First-principles data

NbPt2 (space group Cmcm); PBEsol (remark: doubtful: this method may have relaxed the cell to another structure than the given one); K0 257 GPa
Ir3 Ti4 W1 (space group I4/mmm); PET-OMat-S (machine-learned potential); K0 213 GPa
Al1 Au1 S2 (space group Pccm); rev-vdW-DF2; K0 28 GPa
Al1 Si2 Y1 (space group P-3m1); SevenNet-l3i5 (machine-learned potential); K0 81 GPa
Ni2 Ru1 W1 (space group I-4m2); PET-OMat-S (machine-learned potential); K0 247 GPa
Fe1 Ru1 Sn1 Zr1 (space group F-43m); HSEsol; K0 213 GPa
Be1 Cu1 P1 (space group R-3m); PET-OMAD-S (machine-learned potential); K0 128 GPa
NaLiTe (space group P42/mmc); PBEsol; K0 24 GPa